Calculated properties

tetragonal Nb₁₁MoSb₄ (P-4m2, tetragonal)
functional: DFT (r2SCAN)
bulk modulus: 186 GPa

MnCoNi2Be2 (P4mm)
functional: DFT (r2SCAN)
bulk modulus: 166 GPa

orthorhombic SrY₂O₄ (strontium yttrium oxide) (Pnma, orthorhombic)
functional: DFT (r2SCAN)
bulk modulus: 121 GPa

tetragonal Mn₂FeGe (I-4m2, tetragonal)
functional: DFT (r2SCAN)
bulk modulus: 91 GPa